{"compound": "monoclinic zirconium oxide", "space_group": "P21/c, #14", "system": "lead at the zirconium position (Pb_Zr), charge -1, spin 1/2, about C1 symmetry, nucleus: Zr with 7 O at 2.00 to 2.28 Å, 3.95 Å from the atom with the most spin", "method": "r²SCAN on HSE06 geometries", "remark": "this charge is never the stable one; the isotropic part lacks core polarization; in a test radical the isotropic part was over 25% off the all-electron value", "Zr-91 spin-dipolar hyperfine constant A_dip (A∥ = A_iso + 2A_dip) [MHz]": -1.05}